Relaxed structures from a DFT study of an N vacancy near the interface of Si3N4 on Si(111)

They can include metastable forms and reference structures, such as a clean host or a free molecule. Learned potentials proposed many of the starting structures, and made any amorphous part.

A periodic cell (H50N165Si344, net moment 1 μB), relaxed in HSE06:
559
Lattice="11.5491 13.3358 0 -11.5491 13.3358 0 -0.9832 0.6514 26.3475" pbc="T T T"
Si -4.134 6.484 0.45
Si -0.438 6.657 0.461
Si 1.619 16.705 0.473
Si -4.108 19.839 0.465
Si -0.392 20.023 0.464
Si 1.608 3.39 0.616
Si 3.613 20.254 0.561
Si 1.785 23.523 0.647
Si 3.558 6.825 0.698
Si 1.756 10.145 0.693
Si -5.862 10.204 0.704
Si -0.311 13.634 0.72
Si 11.249 13.658 0.705
Si -6.241 16.892 0.738
Si 5.271 16.911 0.707
Si 5.682 10.194 0.768
Si -8.043 13.536 0.774
Si 3.499 13.499 0.775
Si -2.235 10.22 0.928
Si -2.227 23.562 0.931
Si -2.223 3.37 1.018
Si -2.187 16.719 0.984
Si -4.042 13.5 1.139
Si 7.503 13.509 1.136
Si 1.65 19.009 1.175
Si 1.578 5.665 1.304
Si -0.256 8.968 1.267
Si -0.225 22.334 1.254
Si -4.083 8.838 1.384
Si 7.481 8.839 1.415
Si -7.865 9.098 1.447
Si 3.676 9.06 1.457
Si -9.959 12.402 1.481
Si -6.073 12.402 1.544
Si 1.581 12.376 1.498
Si 5.433 19.079 1.522
Si -2.245 5.649 1.6
Si 5.476 12.399 1.571
Si -8.047 15.712 1.627
Si 3.481 15.699 1.572
Si -4.259 15.788 1.604
Si 7.251 15.793 1.617
Si -2.209 18.996 1.592
Si -6.083 19.058 1.559
Si -0.213 15.735 1.705
Si -0.245 2.393 1.753
Si -2.102 12.406 1.796
Si 9.455 12.421 1.782
Si 1.639 5.678 3.742
Si -0.235 8.996 3.722
Si 1.673 19.019 3.661
Si -0.219 22.347 3.71
Si -4.105 8.972 3.788
Si 3.634 9.037 3.82
Si 7.455 8.97 3.808
Si 3.638 22.388 3.809
Si -2.208 5.706 3.938
Si -9.912 12.395 3.855
Si -6.059 12.404 3.885
Si 1.632 12.387 3.867
Si 5.49 12.409 3.905
Si -4.153 15.745 3.943
Si 3.553 15.716 3.917
Si -2.19 19.042 3.931
Si -6.029 19.069 3.914
Si 5.507 19.075 3.887
Si -7.984 15.712 3.955
Si -0.24 15.711 4.017
Si 7.381 15.745 3.954
Si -0.256 2.366 4.055
Si -2.12 12.382 4.076
Si 9.434 12.386 4.067
Si 1.697 21.236 4.529
Si -2.159 7.941 4.629
Si 1.686 7.903 4.557
Si -4.124 11.24 4.596
Si 7.432 11.243 4.596
Si -7.973 11.27 4.61
Si 3.575 11.261 4.609
Si 3.566 17.949 4.634
Si -2.138 21.279 4.622
Si -0.258 4.612 4.69
Si 3.567 4.611 4.653
Si -6.027 7.949 4.675
Si 5.527 7.945 4.684
Si -0.217 11.198 4.68
Si -6.049 14.611 4.72
Si -2.21 14.632 4.745
Si 1.67 14.585 4.748
Si 5.482 14.621 4.723
Si -4.118 17.949 4.72
Si -0.225 17.958 4.651
Si 7.411 17.953 4.719
Si -0.207 24.542 4.677
Si -9.879 14.583 4.759
Si 9.323 14.625 4.764
Si 1.686 7.908 6.942
Si 1.694 21.243 6.926
Si -0.27 4.599 7.045
Si -2.177 7.936 6.991
Si 5.515 7.949 7.032
Si -6.037 7.952 7.029
Si -7.958 11.273 6.955
Si -4.138 11.272 6.972
Si -0.24 11.265 7.019
Si 3.588 11.269 6.953
Si 7.417 11.274 6.969
Si -7.963 17.928 7.03
Si -0.254 17.939 7.018
Si 3.584 17.933 7.022
Si -2.163 21.271 6.983
Si -0.229 24.603 7.017
Si -9.874 14.599 7.1
Si -6.031 14.612 7.064
Si -2.211 14.615 7.093
Si 1.674 14.604 7.091
Si 5.507 14.621 7.069
Si 9.332 14.609 7.108
Si -4.102 17.942 7.06
Si 7.436 17.947 7.062
Si 1.684 10.143 7.715
Si -2.199 10.171 7.712
Si -2.189 23.508 7.702
Si 1.693 23.477 7.718
Si -4.118 6.837 7.796
Si -0.241 6.823 7.766
Si 3.602 6.803 7.798
Si -6.051 10.183 7.801
Si 5.502 10.183 7.79
Si -11.813 13.505 7.848
Si -7.937 13.466 7.805
Si -0.266 13.508 7.837
Si 3.606 13.465 7.798
Si 3.602 20.143 7.801
Si -4.106 20.172 7.783
Si -0.229 20.158 7.758
Si -2.2 3.489 7.88
Si 1.653 3.504 7.856
Si -4.137 13.481 7.87
Si 7.403 13.481 7.871
Si -6.015 16.836 7.856
Si -2.184 16.828 7.868
Si 1.655 16.843 7.854
Si 5.526 16.845 7.868
Si -2.203 10.176 10.034
Si 1.678 10.179 10.031
Si -2.192 23.514 10.021
Si 1.69 23.516 10.043
Si -4.14 6.826 10.144
Si -0.24 6.815 10.11
Si 5.497 10.185 10.149
Si -7.919 13.464 10.138
Si 3.625 13.46 10.13
Si -0.229 20.15 10.105
Si -4.126 20.16 10.127
Si 1.644 3.514 10.23
Si 3.621 6.775 10.158
Si -6.055 10.188 10.167
Si -11.805 13.546 10.217
Si -0.262 13.551 10.206
Si -5.979 16.832 10.236
Si -2.2 16.808 10.245
Si 1.644 16.851 10.231
Si 3.621 20.12 10.17
Si -2.21 3.471 10.253
Si -4.148 13.478 10.264
Si 7.398 13.478 10.26
Si 5.563 16.844 10.253
Si -0.258 9.075 10.714
Si -0.249 22.41 10.711
Si 3.553 9.019 10.797
Si -4.105 9.063 10.84
Si -7.938 15.696 10.841
Si 3.608 15.691 10.837
Si -4.096 22.4 10.812
Si 3.559 22.359 10.84
Si -2.199 5.736 10.872
Si -9.854 12.396 10.886
Si -2.176 12.363 10.885
Si 1.684 12.395 10.862
Si 9.373 12.361 10.881
Si -2.188 19.071 10.866
Si 1.679 5.752 11.006
Si 1.683 19.088 11.016
Si -0.277 2.438 11.121
Si -6.076 12.364 11.12
Si 5.472 12.357 11.104
Si -0.276 15.774 11.126
Si -5.994 19.045 11.071
Si 5.542 19.059 11.109
Si -4.1 15.68 11.164
Si 7.441 15.678 11.168
Si -0.291 9.083 13.002
Si -0.279 22.418 12.999
Si 3.462 9.039 13.099
Si -7.943 15.704 13.14
Si 3.605 15.689 13.135
Si -4.149 22.415 13.124
Si -2.205 5.806 13.19
Si -4.158 9.086 13.158
Si -2.174 12.345 13.206
Si 9.377 12.339 13.202
Si -9.876 12.467 13.225
Si 1.65 12.462 13.191
Si -2.191 19.143 13.185
Si 3.471 22.388 13.155
Si 1.765 5.808 13.393
Si 1.772 19.143 13.407
Si 5.394 12.317 13.534
Si -5.945 19.049 13.498
Si -0.295 2.573 13.553
Si -6.152 12.334 13.56
Si -4.078 15.642 13.643
Si 7.468 15.638 13.64
Si -0.298 15.909 13.565
Si 5.581 19.076 13.552
Si -2.192 8.047 13.883
Si 5.432 8.055 13.895
Si -0.206 11.255 13.887
Si -2.186 21.386 13.866
Si -0.194 24.593 13.882
Si -6.118 8.099 14.003
Si 7.441 11.241 13.999
Si -4.105 11.255 14.018
Si -9.873 14.724 14.048
Si 1.668 14.704 14.034
Si 1.521 8.064 14.058
Si 3.371 11.124 14.108
Si -7.903 17.839 14.082
Si 3.639 17.814 14.097
Si 1.526 21.404 14.078
Si -0.263 5.034 14.199
Si -8.157 11.129 14.176
Si -0.256 18.379 14.212
Si -3.932 4.66 14.326
Si -2.016 14.399 14.296
Si 9.54 14.401 14.282
Si 5.322 14.543 14.335
Si -3.905 17.991 14.328
Si -6.229 14.571 14.352
N 5.345 8.576 15.531
H 7.623 11.033 15.468
H -3.92 11.059 15.488
N -1.881 8.222 15.603
N -6.154 8.715 15.622
N 0.145 11.223 15.624
N -1.879 21.568 15.584
N 0.165 24.563 15.617
N 2.982 10.435 15.727
N 1.97 14.772 15.739
N 3.532 17.205 15.698
N -7.997 17.279 15.701
N -0.564 5.877 15.808
N 1.025 8.424 15.78
N -8.537 10.459 15.817
N 9.87 13.583 15.835
N -9.576 14.845 15.755
H -4.432 15.496 15.805
H 7.067 15.513 15.786
N -0.551 19.226 15.819
N 1.032 21.777 15.796
N -1.708 13.579 15.856
N -3.495 4.836 16.021
H -2.188 9.115 15.973
N -3.454 18.153 16.021
H -2.195 22.46 15.951
H 6.049 8.185 16.149
N -6.76 14.617 16.081
N 4.791 14.557 16.063
H -5.392 8.38 16.205
Si -0.43 7.613 16.308
Si 1.33 10.096 16.298
Si -8.188 15.643 16.324
Si 3.357 15.564 16.311
Si -0.435 20.97 16.31
Si 1.339 23.449 16.319
H 1.524 14.125 16.391
H -9.996 14.178 16.404
Si 4.322 9.562 16.476
H -0.346 3.202 16.639
Si -1.867 5.026 16.614
Si -7.233 9.585 16.634
Si -1.841 18.375 16.642
Si -0.561 25.739 16.647
Si -0.59 12.393 16.659
H -0.292 16.563 16.681
N -1.329 3.395 16.782
N -4.372 15.601 16.815
N 7.137 15.618 16.794
N -1.266 16.762 16.866
N 7.08 13.041 17.239
Si -2.782 13.374 17.204
Si 8.794 13.362 17.174
N -4.504 13.031 17.281
Si -4.424 17.296 17.263
Si 7.075 17.305 17.251
Si 4.014 17.723 17.29
Si -7.491 17.798 17.288
H 3.34 7.609 17.425
N 5.283 10.643 17.388
Si -5.594 14.519 17.387
Si 5.96 14.49 17.37
H 3.471 12.452 17.462
N -5.885 17.987 17.515
N 5.611 17.984 17.518
H 3.246 20.974 17.512
H -3.394 21.258 17.518
H -3.345 7.926 17.554
H -8.021 12.433 17.576
N -1.86 25.249 17.646
H 2.082 5.639 17.706
N 3.677 8.534 17.678
N -6.314 10.581 17.69
N -1.883 11.915 17.672
N 0.637 13.05 17.737
N -10.885 13.069 17.721
H 1.975 18.76 17.687
N 3.679 21.848 17.794
Si 6.642 11.512 17.935
N 3.284 16.186 17.897
N -8.268 16.294 17.902
N 1 10.384 18.009
N 2.917 18.848 18.048
N -0.721 21.522 18.037
N 1.003 23.751 18.018
N 3.027 5.641 18.069
N -1.996 5.817 18.14
N -0.69 8.144 18.057
Si -4.926 11.523 18.057
Si -1.948 2.728 18.226
H -11.24 13.895 18.195
H 0.268 13.857 18.232
N -2.005 19.197 18.152
Si -1.897 16.071 18.29
Si -2.266 7.441 18.406
N 3.214 12.113 18.383
N -2.153 14.393 18.431
N 9.391 14.388 18.401
Si -2.305 20.828 18.385
N 7.862 10.379 18.51
N -8.319 12.167 18.507
N -3.406 3.627 18.625
N -3.692 10.37 18.553
N -3.361 16.976 18.645
Si 1.564 11.923 18.683
Si -9.985 11.95 18.706
H -1.604 5.323 18.932
Si 4.455 11.043 18.913
H -1.482 18.778 18.911
Si 0.115 9.327 19.04
N 5.154 14.728 19.022
N -6.407 14.819 19.022
Si 0.094 22.69 19.032
H 0.116 3.558 19.059
Si -2.291 11.219 19.149
Si -2.294 24.561 19.12
Si 4.399 8.62 19.21
Si -7.089 11.168 19.181
H 0.158 16.868 19.155
N -0.629 2.937 19.338
Si -7.102 8.384 19.306
N -5.411 8.11 19.389
N 5.837 11.996 19.372
N -0.584 16.238 19.429
N -5.478 21.57 19.41
N -5.665 12.095 19.491
H -4.21 14.428 19.538
H 7.35 14.432 19.52
Si 3.785 15.858 19.459
Si -7.744 15.99 19.46
Si -4.191 9.247 19.69
Si -4.228 22.67 19.7
Si 3.168 5.731 19.774
Si 3.076 18.908 19.753
Si -2.852 14.02 19.94
Si 8.706 14.004 19.913
H 1.665 15.028 19.927
H -9.855 15.172 19.939
N -3.068 7.766 20.006
N -1.169 10.161 20.018
N -3.113 21.186 19.985
N -1.193 23.507 19.993
Si 5.612 13.496 20.139
N 3.711 20.461 20.145
Si -3.806 4.14 20.172
N 3.707 7.373 20.173
Si -5.975 13.619 20.171
Si -3.731 17.567 20.174
N -4.961 5.396 20.33
N -7.414 9.823 20.265
N -2.943 12.342 20.315
N 8.608 12.332 20.287
N 4.052 17.476 20.275
N -7.435 17.613 20.28
N -4.906 18.816 20.307
N 1.195 22.35 20.346
N 1.243 9.012 20.356
N -10.032 11.988 20.44
N 1.562 11.954 20.424
Si -4.722 7 20.488
N 2.472 15.251 20.501
N -9.053 15.421 20.51
N 1.534 19.451 20.544
Si -4.761 20.429 20.475
N 1.622 6.166 20.614
H -2.461 7.861 20.825
Si 2.21 21.034 20.829
H -2.509 21.271 20.808
Si -1.177 3.176 20.918
N -2.326 4.483 20.942
N -2.235 17.884 20.934
Si 2.239 7.749 20.961
Si -1.16 16.509 20.999
N -2.368 15.172 21.144
N 9.203 15.151 21.125
N -4.323 9.937 21.224
N 7.109 10.009 21.236
N 6.727 16.504 21.211
N -4.744 16.626 21.236
Si 5.484 17.716 21.236
Si -5.998 17.808 21.245
Si 1.392 10.469 21.328
N -7.178 12.992 21.273
N 4.438 12.961 21.282
Si 1.375 23.84 21.363
N 6.689 13.862 21.541
Si 2.862 12.428 21.597
Si -8.782 12.545 21.625
N -4.983 14.037 21.561
N 0.223 3.939 21.682
Si -3.785 11.553 21.709
Si 7.732 11.607 21.727
Si 0.553 5.567 21.777
Si -1.304 10.108 21.801
N 0.351 17.251 21.785
Si -1.319 23.455 21.766
Si 7.645 15.265 21.948
Si 0.688 18.91 21.919
Si -7.774 9.671 22.029
Si -3.923 15.327 21.964
N 2.874 10.765 22.118
N -5.02 7.356 22.159
Si 2.121 15.203 22.21
Si -9.397 15.372 22.217
N -5.036 20.739 22.155
N -8.797 10.964 22.332
N -0.918 6.277 22.413
N 2.734 21.621 22.372
Si -2.134 5.027 22.517
N 0.211 10.374 22.532
Si -2.086 18.384 22.529
N -0.807 19.545 22.542
N 0.161 23.795 22.509
N 2.583 8.054 22.633
Si -4.936 8.983 22.552
N -2.393 11.195 22.597
Si 5.543 13.123 22.588
Si -6.045 13.167 22.565
Si -5.027 22.36 22.565
N -2.423 24.51 22.572
N -1.91 22.045 22.733
N -1.959 8.73 22.769
N 2.485 13.575 22.784
N -9.134 13.733 22.765
N 5.168 18.302 22.872
N -6.311 18.358 22.898
N -5 11.915 22.988
N -6.459 9.575 23.055
N 6.542 11.869 23.075
H 2.65 18.862 23.089
Si 3.373 9.534 23.169
N 0.64 15.213 23.173
N -10.8 15.514 23.237
N 3.356 15.973 23.246
N -8.105 16.055 23.236
H 2.302 5.155 23.292
N -3.522 5.471 23.318
N 5.044 9.509 23.275
N -3.454 18.882 23.32
N 1.723 19.236 23.282
N 1.383 5.595 23.369
Si -5.11 6.096 23.387
N -1.573 16.937 23.39
Si -5.05 19.492 23.395
N -1.502 3.761 23.52
Si 0.127 16.82 23.465
Si 0.225 3.79 23.553
Si -1.165 7.462 23.642
N 7.872 15.276 23.647
Si -1.047 20.828 23.648
N -3.703 15.231 23.66
Si -2.643 9.964 23.795
Si 1.988 20.897 23.772
Si -2.629 23.261 23.76
Si 1.754 7.294 23.945
N -6.566 13.914 24.022
N 5.027 13.931 24.006
Si -8.226 14.445 24.033
Si 3.345 14.367 24.035
Si -7.064 17.197 24.021
Si 4.393 17.155 24.006
N -4.257 9.564 24.079
Si -5.598 10.682 24.057
N 0.441 21.562 24.129
N -4.231 22.869 24.076
N 0.308 8.132 24.24
Si 0.184 9.893 24.208
Si 5.993 10.654 24.172
Si 0.197 23.297 24.166
Si -2.354 2.719 24.59
Si -5.153 14.856 24.559
Si 6.418 14.896 24.552
Si -2.395 16 24.578
N -1.381 10.189 24.914
Si 0.624 15.022 24.889
Si -10.902 15.185 24.92
N -5.856 16.335 24.885
N 5.635 16.335 24.876
N -1.373 23.511 24.89
Si -3.229 5.658 25.001
H 3.768 7.409 25.032
H -9.518 11.201 24.965
Si -3.164 19.052 25.005
H 3.919 21.297 24.974
N -1.915 6.831 25.127
H 2.053 11.044 25.061
N 0.661 16.798 25.14
N -1.843 20.225 25.131
N -4.842 6.428 25.15
H -6.594 12.269 25.221
H -5.144 16.989 25.204
H 6.302 17.025 25.213
N -4.786 19.8 25.163
N 2.972 20.996 25.172
N -1.14 1.522 25.339
N 0.666 3.567 25.289
N 2.793 7.333 25.295
N 1.106 10.793 25.307
H -1.389 11.122 25.304
H 5.077 12.302 25.332
N -1.168 14.794 25.345
H 3.288 18.816 25.324
N 1.136 24.177 25.263
H -1.419 24.434 25.301
N -6.477 11.267 25.374
N 2.194 14.302 25.383
N -9.351 14.392 25.389
N -7.641 17.967 25.425
N 3.851 17.979 25.395
H -8.286 18.746 25.398
N 5.106 11.291 25.459
N -3.042 4.016 25.623
H -3.861 13.299 25.603
H 7.709 13.345 25.6
N -2.979 17.377 25.584
H -3.406 11.265 25.84
H 8.139 11.255 25.84
N -4.447 14.082 25.858
N 7.109 14.117 25.858
